When In substituting for Hg in AgCuHgGeSe4 (I-4) (1 in 4) is calculated with DFT (PBEsol), the substitutional energy is -0.3 eV.
We ran DFT (r2SCAN) on an As-for-Si substitution (site 1 of 5) in monoclinic Ge₈Si₅C₃ (No. 8) (1 out of 15) and found that its substitutional energy is 0.6 eV.